DFT results

monoclinic ordered ZnS0.8Se0.2 [#8], Au on the Zn site (site 4 of 5), sublattice concentration 1/15
functional: RPBE
calculated widest gap near the Fermi level: 1.768 eV
calculated gap between filled and empty levels: 0.000 eV

GaAlN2 [P3m1], C substituting for N (site 6 of 6), 1 in 24
functional: DFT (r2SCAN)
calculated widest gap near the Fermi level: 2.384 eV
calculated gap between filled and empty levels: 0.000 eV